Crystal & Theory & Smallest bond length between C of the adsorbate and Rh of the surface [Å] & Smallest bond length between Si of the adsorbate and Rh of the surface [Å] & Adsorbate C–Si bond length [Å] \\
\hline
SiC adsorbed on the Rh (111) facet & rev-vdW-DF2 & 1.90 & 2.35 & 1.93 \\